Simulation summary

## breaking of the Si-O bond of SiF₃-OH with H₃PO₄ as the aqueous etchant, 3 further explicit waters, etchant at 1 mol/L, associative path
LC-ωPBE-D3(BJ)/SMD//B3LYP-D4 results
remark: this method missed its lab check
complexation free energy at 25 °C (reactant complex minus separated reactants): 16.6 kJ/mol
Gibbs energy change from the separated reactants to the first intermediate (adduct) at 25 °C: 8.0 kJ/mol
relative free energy of TS2 at 25 °C (Si-O bond formation, separated reactants taken as zero): 30.0 kJ/mol
Gibbs energy ΔG of the 2nd intermediate (addition complex) relative to the infinitely separated reactants at 25 °C: 17.0 kJ/mol
Gibbs energy of the third reaction intermediate (adduct) minus the summed Gibbs energies of the individual reactants at 25 °C: 8.8 kJ/mol
Gibbs free energy of the fourth transition state (Si-O bond cleavage) relative to the separated reactants at 25 °C: 34.3 kJ/mol

## (101)-oriented α-cristobalite SiO₂ with a single-silanol surface concentration of 4.9 × 10¹⁴ cm⁻², O atom (in C9H24HfN3O3; bonded to H and O) of the adsorbed product of the step O-Hf(NEtMe)3* + O3 → O-Hf(NEtMe)2(NMeCHMe-OOOH)* (earlier: Hf(NEtMe)4 binds at O-H and loses NEtMe as HNEtMe), coverage 0.61 per nm²
HSE06 ΔSCF on r2SCAN+rVV10 geometries results
remark: not checked against measurements; the product may have lower forms; less sure, as electrons probably drifted into a level that the hole pulls down
ΔE_B(O 1s) relative to O-bound O in O₃ gas: -1.75 eV

## reaction W((CH3)3CN)(N(CH3)2)* → W((CH3)3CN)* + N(CH3)2* on Si-terminated tetragonal WSi2(112)
harmonic transition-state theory on r2SCAN+rVV10//rev-vdW-DF2 results
remark: the same calculation in rev-vdW-DF2 missed its lab check on barriers
200 °C forward rate constant, log10(k/s⁻¹): 6.9
300 °C forward rate constant, log10(k/s⁻¹): 8.1
400 °C forward rate constant, log10(k/s⁻¹): 8.9
log10 of the backward rate constant in site⁻¹ s⁻¹ at 300 °C and unit coverages: 6.6

## monoclinic HfO2 (P21/c), Ti on Hf's site
HSE06 hybrid DFT results
remark: this charge state isn't settled
r_min(Ti–O), charge state q = -2: 2.13 Å
distance of the Ti atom from the lattice site, charge -2: 0.06 Å

## the gas-phase dissociative electron attachment e⁻ + IrCp(C4H6) → IrCp⁻ + 1,3-C4H6, ligand: butadiene
r2SCAN-D4//ωB97X-D3(BJ) results
remark: not checked against measurements
reaction threshold energy from thermochemistry at 0 K: 3.50 eV

## (111) surface of TiN with a full oxygen overlayer where the next nitrogen layer would lie and hydrogen on every third oxygen atom, Cl atom (bonded to Zr; accepting an H bond from O; one of 4 alike) of intact adsorbed ZrCl4, coverage 1.08 per nm²
RPBE ΔSCF on r2SCAN+rVV10 geometries results
remark: its lab check passed, but had no case like this; an idealized termination
Cl 2p3/2 BE (vs. E_F, one-point calibration to experiment): 198.53 eV

## SiH₃Br adsorbed on the Si-terminated (101̄1) surface of hexagonal MoSi₂
optB88-vdW//rev-vdW-DF2 results
remark: the same calculation in rev-vdW-DF2 missed its lab check on binding energies
free energy of adsorption with harmonic vibrational contributions at 200 °C and 10 Pa: 0.66 eV
free energy of adsorption with harmonic vibrational contributions at 300 °C and 10 Pa: 0.87 eV
free energy of adsorption with harmonic vibrational contributions at 400 °C and 10 Pa: 1.09 eV

## isolated neutral H–La diatomic system, lowest electronic state found, spin-unrestricted
scalar-relativistic Hartree-Fock results
remark: unlike r2SCAN's
number of spin-up minus spin-down electrons with the atoms 0.05 Å apart: 4
number of spin-up minus spin-down electrons with the atoms 0.07 Å apart: 4
number of spin-up minus spin-down electrons with the atoms 1.4 Å apart: 0.00
number of spin-up minus spin-down electrons with the atoms 1.5 Å apart: 0.00
number of spin-up minus spin-down electrons with the atoms 1.6 Å apart: 0.00

## Sb-doped polar orthorhombic ZrO₂ (Pca2₁) with Sb on 6.25% of cation sites and charge-compensating vacancies on 1.56% of O sites, stress-free, one quasi-random Zr30Sb2O63 cell, single domain, axis 1 the long one and 3 along the polarization as counted from fluorite
r2SCAN meta-GGA results
remark: not checked against measurements
stiffness matrix element C44: 82 GPa
stiffness matrix element C55: 77 GPa
stiffness matrix element C66: 107 GPa

## the aqueous equilibrium [Ga(C6H4O2)(H2O)4]⁺ ⇌ [Ga(C6H4O2)(OH)(H2O)3] + H⁺, ligand, in any protonation state: catecholate
ωB97M-V/SMD//B3LYP-D4 with 12 explicit outer waters results
remark: this method missed its lab check; the method's mean absolute error on like measurements is 1.6 log units
pK_a at 25 °C: 5.4
standard free energy of reaction (ΔG°_r, 25 °C): 30.5 kJ/mol

## Si(110) surface with all other surface sites capped by H, reaction GeH3* → GeH* + H2(g) (elimination from an adsorbed fragment; the group's H leaves with one of its own H atoms) at two bonded surface atoms (Si-GeH3 and Si-H), 1.25 nm² cell
HSE06-D3(BJ)//r2SCAN+rVV10 results
remark: not checked against measurements; a higher saddle may lie on the way; the saddle covers only part of the step; the surface rearranged as it relaxed
activation energy: 1.75 eV
ΔE‡_rev (adsorbed products): 0.50 eV

## cubic ScAl (Pm3̄m, No. 221), vacancy on the Sc sublattice
PBEsol + defect scattering theory results
remark: not checked against measurements
dρ_0/dc (c → 0): 13.5 μΩ cm per at.%

## tetragonal LaCo₂B₂ (I4/mmm, No. 139), r2SCAN structure
LAK + Boltzmann transport with a constant mean free path results
remark: the same calculation in r2SCAN missed its lab check
n_H(295 K) from the magnitude of the mean Hall coefficient: 2.86 ×10²² cm⁻³
Hall mobility at 295 K divided by the mean free path in nm: 1.45 cm²/(V s)

## reaction MnOF₂(g) + e⁻ → MnOF⁺(g) + F(g) + 2e⁻
B2GP-PLYP-D3(BJ)//ωB97X-D3(BJ) results
remark: not checked against measurements; spin-contaminated
reaction threshold energy from thermochemistry at 0 K: 14.10 eV

## atomic F adsorbed on Mo(110) precovered with 16.9 Si per nm², 1.12 nm² cell
rev-vdW-DF2 results
nearest-neighbour F_ads–Si_surf distance: 1.61 Å

## gas-phase reaction PH2Me → PH + CH4
r2SCAN-D4//PBE0-D3(BJ) results
remark: not checked against measurements
298 K reaction enthalpy: 176.2 kJ/mol

## trisilylamine adsorbed on hydroxylated rutile SnO2(110), with 4.7 terminal OH and 4.7 bridging OH per nm², coverage 0.78 per nm², intact
RPBE-D3//r2SCAN+rVV10 results
remark: not checked against measurements; depends on the slab's thickness; at best metastable, as a reacted form is lower in r2SCAN+rVV10
E_ads (negative for stable adsorption): -0.48 eV

## amorphous InGaZnO₄, O atom (bonded to 2 In and 2 Zn; 3.32 Å from the defect) at interstitial H (charge +1; as a hydroxyl; nearest metals Ga at 2.4 Å, Ga at 2.5 Å, Zn at 2.7 Å, Ga at 3.0 Å and Ga at 3.1 Å)
HSE06 on r2SCAN geometries results
remark: such values missed their lab check; a learned potential made the glass
¹⁷O C_Q: 2.71 MHz

## Cu replacing Mo at the coincidence heterointerface of the tetragonal polymorph of MoSi₂, (110) face, and the Ti-terminated (111) face of TiN, one solute atom per 0.71 nm², matched at 4:9 surface cells, rotated by 0.1°, TiN strained by 0.9% and 0.6%
RPBE results
remark: the same calculation in r2SCAN missed its lab check; an idealized interface, with no sites tried inside the TiN; the conductor would break within itself first
Δ(2γ_int) per solute atom in the Rice-Wang model, solute on the MoSi₂ fracture surface (negative = embrittling): -0.68 eV

## tetragonal SrAg₂Ge₂ (I4/mmm, No. 139)
HSE06 hybrid DFT results
remark: not checked against measurements
ρ₀λ product along a (constant mean free path approximation): 18.8 ×10⁻¹⁶ Ω m²
c-axis ρ₀λ figure of merit in the constant-mean-free-path approximation: 12.6 ×10⁻¹⁶ Ω m²
orientation-averaged ρ₀λ figure of merit in the constant-mean-free-path approximation: 16.1 ×10⁻¹⁶ Ω m²

## Cu_4 on single-layer WS₂, lowest heaped or upright form
r2SCAN+rVV10 results
min. d(Cu–Cu), intracluster: 2.24 Å
shortest adsorbate–S(surface) distance: 2.12 Å
cluster charge by Bader (QTAIM) partitioning: 0.44 e
Σm_Hirshfeld over the cluster atoms (spin only): 0.0 μB
metal–support adhesion energy of the whole cluster, with the free cluster held in its adsorbed shape (positive if bound): 2.58 eV

## gaseous SnH(NH2), name: amidohydridotin
binary-encounter-Bethe (BEB) theory on Hartree-Fock orbitals with an ωB97M-V threshold results
remark: not checked against measurements
total electron ionization cross section at 70 eV: 7.38 Å²
total electron ionization cross section at 100 eV: 6.86 Å²
total electron ionization cross section at 200 eV: 5.11 Å²
total electron ionization cross section at 500 eV: 2.87 Å²
total electron ionization cross section at 1000 eV: 1.71 Å²

## polar orthorhombic (Pca21) ZrO₂ with Zn on 3.12% of the cation sites and Mo on 3.12% of the cation sites, stress-free, one quasi-random Zr30ZnMoO64 cell
DFT-LDA results
remark: not checked against measurements
unit-cell parameter a: 5.207 Å
lattice constant b: 5.007 Å
c-axis length: 5.025 Å

## β-Si₃N₄(0001) surface with 6.0 NH₂ and 6.0 NH groups per nm², Cl atom (bonded to Al; accepting 2 H bonds from N) of intact adsorbed AlMe2Cl, coverage 0.67 per nm²
r2SCAN ΔSCF on r2SCAN+rVV10 geometries results
remark: its lab check passed, but had no case like this
Cl 2p3/2 XPS binding energy referred to the vacuum level of the surface before adsorption and calibrated to a single measured peak: 202.60 eV